Calculated properties

## Mg3Zn5S3O2SeTe2 (Pmm2)
r2SCAN results
mass per unit volume: 4.359 g/cc
mean NN distance: 2.240 Å
unit-cell parameter a: 3.905 Å
cell length b: 7.769 Å
unit-cell edge length c: 10.82 Å
average nearest-neighbor distance for zinc atoms: 2.111 Å

## Mo2Co3RhCu2 (C222)
r2SCAN results
mass per unit volume: 10.22 g/cc
mean NN distance: 2.543 Å
unit-cell parameter a: 5.278 Å
cell length b: 6.974 Å
unit-cell edge length c: 5.288 Å
average nearest-neighbor distance around Rh (CN = 12): 2.597 Å

## ZrNbPd12Sb2 (I4/mmm)
r2SCAN results
mass per unit volume: 11.09 g/cc
mean NN distance: 2.783 Å
unit-cell parameter a: 8.028 Å
unit-cell edge length c: 7.923 Å
average nearest-neighbor distance around Zr (CN = 12): 2.817 Å
average nearest-neighbor distance around Nb (CN = 12): 2.785 Å

## HfV3Co4Si4 (Pm)
r2SCAN results
mass per unit volume: 7.597 g/cc
mean NN distance: 2.336 Å
unit-cell parameter a: 6.043 Å
cell length b: 3.593 Å
unit-cell edge length c: 6.841 Å
lattice angle β of the conventional cell: 90.69 deg

## Si8GeCSn6 (Cm)
r2SCAN results
mass per unit volume: 4.425 g/cc
mean NN distance: 2.386 Å
unit-cell parameter a: 27.80 Å
cell length b: 4.051 Å
unit-cell edge length c: 7.037 Å
lattice angle β of the conventional cell: 104.6 deg

## HfZrPd2Cu2In2 (P-4m2)
r2SCAN results
mass per unit volume: 10.26 g/cc
mean NN distance: 2.794 Å
average nearest-neighbor distance around Zr (CN = 8): 2.825 Å
average nearest-neighbor distance around Hf (CN = 8): 2.784 Å

## Ag4Zn2TiGeSe8 (C2)
HSE06 results
mass per unit volume: 5.410 g/cc
mean NN distance: 2.463 Å
unit-cell parameter a: 8.498 Å
cell length b: 11.17 Å
unit-cell edge length c: 8.502 Å
lattice angle β of the conventional cell: 90.04 deg

## La8Bi2SbAs3Te2 (P-1)
r2SCAN results
mass per unit volume: 6.649 g/cc
mean NN distance: 3.178 Å
unit-cell parameter a: 9.085 Å
cell length b: 9.089 Å
unit-cell edge length c: 9.092 Å
average nearest-neighbor distance around As (CN = 6): 3.187 Å

## HfSn2S2Te3Se (P1)
rVV10 results
mass per unit volume: 5.923 g/cc
mean NN distance: 2.729 Å
unit-cell parameter a: 3.885 Å
cell length b: 7.320 Å
unit-cell edge length c: 9.833 Å
average nearest-neighbor distance around Sn (CN = 6): 2.878 Å

## HfZr2S2TeSe3 (Cm)
r2SCAN+D3(BJ) results
mass per unit volume: 5.682 g/cc
mean NN distance: 2.627 Å
unit-cell parameter a: 14.19 Å
cell length b: 3.773 Å
unit-cell edge length c: 8.963 Å
lattice angle β of the conventional cell: 105.9 deg

## Rh3CoRu3Ti (Pmm2)
PBEsol results
mass per unit volume: 11.22 g/cc
mean NN distance: 2.611 Å
unit-cell parameter a: 2.708 Å
cell length b: 4.245 Å
unit-cell edge length c: 9.254 Å
average nearest-neighbor distance around Co (CN = 12): 2.636 Å

## CdHg2S3 (Cc)
r2SCAN results
mass per unit volume: 6.510 g/cc
mean NN distance: 2.555 Å
unit-cell parameter a: 7.248 Å
cell length b: 12.55 Å
unit-cell edge length c: 7.255 Å
lattice angle β of the conventional cell: 109.5 deg